Simulation summary

formula; space group; system; theory; remark; result
Sc2ZrGaC; P4/mmm; with the lattice vectors of Sc2TiGaC; BEEF-vdW; -; density of electronic states g(E) within roughly 0.2 eV on either side of the Fermi level 0.387 states/eV per atom
SrInGa; P3m1; -; r2SCAN meta-GGA; doubtful: it relaxed to a cell whose proportions differ from the given one's by over 8%; "density of electronic states g(E) within roughly 0.2 eV on either side of the Fermi level 0.463 states/eV per atom; avg. Fermi velocity v_F 5.531 10⁵ m/s"
TaPtCuZn; F-43m; -; r2SCAN meta-GGA; -; "density of electronic states g(E) within roughly 0.2 eV on either side of the Fermi level 0.306 states/eV per atom; avg. Fermi velocity v_F 3.069 10⁵ m/s; orientation-averaged ρλ product 37.23 10⁻¹⁶ Ω m²"
LaNiRuSi2; I-4m2; on the lattice of LaNiRuGe2; GGA-PBEsol; -; "density of electronic states g(E) within roughly 0.2 eV on either side of the Fermi level 0.585 states/eV per atom; free-carrier plasma energy averaged over all directions 3.948 eV; in-plane Drude plasma frequency 3.337 eV; Drude plasma energy ħω_p along the c axis 4.950 eV; orientation-averaged ρλ product 15.16 10⁻¹⁶ Ω m²; in-plane ρλ product 19.97 10⁻¹⁶ Ω m²"
AgBrCl; P21/m; under uniaxial strain of +2% in the [010] direction; r2SCAN+D4; -; density of electronic states g(E) within roughly 0.2 eV on either side of the Fermi level 0.726 states/eV per atom
Fe3CoPd2; P4/mmm; with the lattice vectors of Fe3CoNi2; GGA-PBEsol; -; "density of electronic states g(E) within roughly 0.2 eV on either side of the Fermi level 1.144 states/eV per atom; degree of spin polarisation around E_F 25.81 %; maximum site-projected spin moment 2.601 Bohr magnetons"
CuSi; Immm; -; MS-PBEl; -; "density of electronic states g(E) within roughly 0.2 eV on either side of the Fermi level 0.246 states/eV per atom; avg. Fermi velocity v_F 8.512 10⁵ m/s"
Zn4Si; I4/m; -; DFT-LDA; -; density of electronic states g(E) within roughly 0.2 eV on either side of the Fermi level 0.284 states/eV per atom